Compound & System & Method & Scissile F–F bond length in the transition-state geometry [angstrom] \\
\hline
monolayer h-BN & etch step F2(g) → F (near the surface, with no covalent bond to it) + F (on 1 B) (F2 breaking its F-F bond), 1.35 nm² cell & r2SCAN+rVV10 & 1.76 \\